- hexagonal PtBa (10-10) in No. 194: r2SCAN+rVV10 work function 2.0 eV